## Mg2TaN3 (Immm)
B3LYP results
theoretical band gap E$_g$: 1.72 eV

## Zn2InO4 (C2/m)
r²SCAN results
theoretical band gap E$_g$: 0.42 eV